| Formula | Symmetry | System | Functional | Remark | Calculated band gap Eg [eV] | lab value |
|---|---|---|---|---|---|---|
| orthorhombic Ru3CuAl8 | Immm | (010)-oriented surface, 12.5 Å thick layer | HISS | - | 0.00 | - |
| tetragonal Ca2Ag | I4/mmm | (100)-oriented surface, 9.2 Å thick layer | HSE06 | - | 0.00 | - |
| Cd3ZnS3Te | P3m1 | (11-20) surface, 10.3 Å film | r2SCAN | - | 1.66 | - |
| AlB2-type HfB2 | P6/mmm | - | v2-sregTM | - | 0.00 | band gap = 0 eV (a metal, no gap) |
| hexagonal MgYbGa4 | P-6m2 | (11-20)-oriented surface, 4.4 Å thick layer | HSE06 | - | 0.00 | - |
| Nb8Rh | I4/mmm | (110) surface, 13.7 Å film | r²SCAN+rVV10 | - | 0.00 | - |
| MgScZr2 | Pmm2 | (110) surface, 10.3 Å film | PBEsol | - | 0.00 | - |
| P2Se3 | C2/m | - | LDA | - | 0.28 | - |
| orthorhombic HfAuN | Pmmn | - | HSE06 | - | 0.00 | - |
| Ba2Pt6SiAs | R-3m | - | PBEsol | - | 0.00 | - |
| TaNbC2 | I41/amd | - | OFR2 | - | 0.00 | - |
| Hf3RhAu2Al3 | P-62m | (10-10) surface, 5.8 Å film | MS-B86bl | - | 0.00 | - |
| PbF3 | - | (001) film, about 9 Å thick | r2SCAN | - | 3.15 | - |
| monoclinic Sn2Ge3Se4Te | Cm | (010)-oriented surface, 8.2 Å thick layer | PBEsol | - | 0.61 | - |
| tetragonal CoGe2 | I4/mcm | (101)-oriented surface, 3.8 Å thick layer | HSEsol | - | 0.00 | bulk CoGe2 (phase not stated): band gap = 0 eV (metallic, no gap) |
| orthorhombic InAlBSb3 | Imm2 | - | HSE06 | doubtful | 0.23 | - |
| rhombohedral Mg6S5Se | R3 | - | SOGGA11-X | - | 6.24 | - |
| orthorhombic ZnO | Pbca | (100)-oriented surface, 8.2 Å thick layer | HSE06 | - | 2.90 | bulk ZnO (wurtzite, P63mc): band gap = 3.35 eV (300 K, direct) |
| Ba2IrO3 | Immm | (010) surface, 4.0 Å film | HSE06 | - | 0.00 | - |
| triclinic Na3LiWO5 | P-1 | (100)-oriented surface, 10.4 Å thick layer | HSE06 | - | 3.57 | - |
| tetragonal Nb2Sn | I4/mmm | (001)-oriented surface, 13.6 Å thick layer | r2SCAN | - | 0.00 | - |
| monoclinic TaPd2Au6 | C2/m | (100)-oriented surface, 11.7 Å thick layer | r2SCAN | - | 0.00 | - |
| SrAuP | I41md | (100) surface, 4.3 Å film | HISS+SOC | - | 0.67 | - |
| orthorhombic Mg2HgS3 | Fdd2 | (010)-oriented surface, 18.2 Å thick layer | PBEsol+D3 | - | 1.93 | - |